First-principles data

The (001) face of Ba3 Na1 O2 (space group #59) was studied in r2SCAN meta-GGA, where its electron work function equals 2.27 eV. Within a learned potential, harmonic, on a structure that the potential relaxed and DFT didn't, B4 Ho1 Ru2 Y1 (space group #31) is found to have a wavenumber of the lowest-lying q = 0 optical phonon computed with an ML potential (negative for an unstable mode) of 107 cm⁻¹, a maximum phonon frequency at Γ from a machine-learned interatomic potential (no NAC) of 780 cm⁻¹, a minimum phonon frequency over cell-doubling q-points with a machine-learned interatomic potential (negative values denote imaginary frequencies) of 86 cm⁻¹, a most negative phonon frequency (MLIP, 0 if no imaginary modes) of 0 cm⁻¹, a highest phonon frequency from a machine-learned interatomic potential of 780 cm⁻¹ and an average vibrational frequency calculated with a machine-learned force field of 347 cm⁻¹. cristobalite-type BPO4 was studied in HSE06 hybrid DFT, where its net magnetic moment μ equals 0.00 μB/atom. Within r2SCAN meta-GGA, the (10-2) face of Al1 Cu4 Si1 (space group #11) is found to have an electron work function of 4.42 eV. The (201) face of Co2 Fe6 Mn1 (space group #12) was studied in r2SCAN meta-GGA, where its electron work function equals 4.33 eV. ordered Cd0.5Zn0.5Sb (space group #19) was studied in r2SCAN+rVV10, where its density equals 6.61 g cm⁻³, its ΔE vs. competing phases equals 21 meV atom⁻¹ and its atomisation energy per atom equals 2.18 eV atom⁻¹. Within r2SCAN meta-GGA, Cr1 Pd2 (space group #71) is found to have a net magnetic moment μ of 0.00 μB/atom. N1 V3 (space group #4) (spin-orbit: if heavy) was studied in r2SCAN with the coupling to phonons, where its Sommerfeld coefficient γ (r2SCAN, SOC-corrected where applicable) equals 6.79 mJ/(mol K²).